According to DFT (r2SCAN), GaZn₃Rh₄ (I4/mmm) has a real part of the dielectric function at 633 nm of 0.62 and a dielectric loss factor ε″ at 633 nm wavelength of 14.